First-principles data

* CuGaOS (P21/c): r2SCAN electrons per atom (filled shells, O 2p) 4.9, band centre from the valence band top (filled shells, O 2p) -5.53 eV, electrons per atom (filled shells, S 3p) 4.9, band centre from the valence band top (filled shells, S 3p) -4.37 eV
* La8CoIr2 (C2/m): r2SCAN electrons per atom (filled shells, La 5d) 2.2, band centre from the Fermi level (filled shells, La 5d) -1.59 eV, electrons per atom (filled shells, La 4f) 0.2, band centre from the Fermi level (filled shells, La 4f) -1.70 eV, electrons per atom (filled shells, Co 3d) 7.9, band centre from the Fermi level (filled shells, Co 3d) -1.77 eV
* AgPd3Te6 (R3): r2SCAN+rVV10 electrons per atom (filled shells, Ag 4d) 9.8, band centre from the Fermi level (filled shells, Ag 4d) -4.77 eV, electrons per atom (filled shells, Pd 4d) 9.2, band centre from the Fermi level (filled shells, Pd 4d) -3.72 eV, electrons per atom (filled shells, Te 5s) 1.9, band centre from the Fermi level (filled shells, Te 5s) -11.63 eV
* Rb3NaCd2F9 (P-3m1): r2SCAN electrons per atom (filled shells, Rb 4p) 6.0, band centre from the Fermi level (filled shells, Rb 4p) -7.64 eV, electrons per atom (filled shells, Cd 4d) 9.8, band centre from the Fermi level (filled shells, Cd 4d) -5.53 eV, electrons per atom (filled shells, F 2p) 5.7, band centre from the Fermi level (filled shells, F 2p) -1.68 eV
* ScRu2Ge (P4/mmm): r2SCAN electrons per atom (filled shells, Sc 3d) 1.9, band centre from the Fermi level (filled shells, Sc 3d) -2.48 eV, electrons per atom (filled shells, Ru 4d) 7.5, band centre from the Fermi level (filled shells, Ru 4d) -2.12 eV, electrons per atom (filled shells, Ge 4s) 1.3, band centre from the Fermi level (filled shells, Ge 4s) -9.55 eV
* Co2MoSi (P4/mmm): r2SCAN electrons per atom (filled shells, Co 3d) 8.0, band centre from the Fermi level (filled shells, Co 3d) -2.33 eV, electrons per atom (filled shells, Mo 4d) 5.2, band centre from the Fermi level (filled shells, Mo 4d) -2.97 eV, electrons per atom (filled shells, Si 3p) 2.9, band centre from the Fermi level (filled shells, Si 3p) -5.59 eV
* Al9Si2O16(BO3) (Cm): r2SCAN electrons per atom (filled shells, Al 3p) 0.7, band centre from the valence band top (filled shells, Al 3p) -3.91 eV, electrons per atom (filled shells, Si 3p) 0.9, band centre from the valence band top (filled shells, Si 3p) -4.59 eV, electrons per atom (filled shells, B 2p) 1.0, band centre from the valence band top (filled shells, B 2p) -4.96 eV
* Ca2LaCu2Ge2 (R-3m): r2SCAN+rVV10 electrons per atom (filled shells, La 5d) 2.1, band centre from the Fermi level (filled shells, La 5d) -2.40 eV, electrons per atom (filled shells, La 4f) 0.2, band centre from the Fermi level (filled shells, La 4f) -1.53 eV, electrons per atom (filled shells, Cu 3d) 9.7, band centre from the Fermi level (filled shells, Cu 3d) -3.18 eV
* RbAgBiF5 (C2/c): r2SCAN electrons per atom (filled shells, Bi 6p) 1.0, band centre from the valence band top (filled shells, Bi 6p) -5.01 eV, electrons per atom (filled shells, F 2p) 5.7, band centre from the valence band top (filled shells, F 2p) -3.68 eV
* MgCo2(PO4)2F2 (P-1): r2SCAN+U electrons per atom (filled shells, Co 3d) 6.7, band centre from the valence band top (filled shells, Co 3d) -4.94 eV, electrons per atom (filled shells, P 3p) 1.0, band centre from the valence band top (filled shells, P 3p) -5.03 eV, electrons per atom (filled shells, O 2p) 5.1, band centre from the valence band top (filled shells, O 2p) -2.90 eV
* PrRu3B2 (P6/mmm): r2SCAN electrons per atom (filled shells, Pr 5d) 2.1, band centre from the Fermi level (filled shells, Pr 5d) -2.45 eV, electrons per atom (filled shells, Ru 4d) 7.2, band centre from the Fermi level (filled shells, Ru 4d) -2.46 eV, electrons per atom (filled shells, B 2p) 2.3, band centre from the Fermi level (filled shells, B 2p) -3.69 eV
* La6Ni4RuAl3Sn (P-6m2): r2SCAN electrons per atom (filled shells, La 5d) 2.3, band centre from the Fermi level (filled shells, La 5d) -1.97 eV, electrons per atom (filled shells, La 4f) 0.2, band centre from the Fermi level (filled shells, La 4f) -1.54 eV, electrons per atom (filled shells, Ni 3d) 8.9, band centre from the Fermi level (filled shells, Ni 3d) -1.84 eV
* C2H9N2O5PTi (P21/c): r2SCAN+U+rVV10 electrons per atom (filled shells, N 2p) 4.0, band centre from the valence band top (filled shells, N 2p) -5.73 eV, electrons per atom (filled shells, H 1s) 0.6, band centre from the valence band top (filled shells, H 1s) -5.67 eV, electrons per atom (filled shells, Ti 3d) 1.9, band centre from the valence band top (filled shells, Ti 3d) -2.58 eV
* β-dimolybdenum nitride: r2SCAN electrons per atom (filled shells, Mo 4d) 4.9, band centre from the Fermi level (filled shells, Mo 4d) -3.42 eV, electrons per atom (filled shells, N 2p) 4.0, band centre from the Fermi level (filled shells, N 2p) -6.79 eV
* Y3Ti3O8Se2 (P21/m): r2SCAN+U electrons per atom (filled shells, Se 4p) 4.8, band centre from the valence band top (filled shells, Se 4p) -2.08 eV
* Ta4CuSi (I422): r2SCAN electrons per atom (filled shells, Ta 5d) 4.1, band centre from the Fermi level (filled shells, Ta 5d) -2.27 eV, electrons per atom (filled shells, Cu 3d) 9.5, band centre from the Fermi level (filled shells, Cu 3d) -4.18 eV, electrons per atom (filled shells, Si 3p) 3.1, band centre from the Fermi level (filled shells, Si 3p) -4.10 eV